Simulation summary

InAlSe2Te [Cm] by r2SCAN+rVV10 → calculated electronic band gap 0.0 eV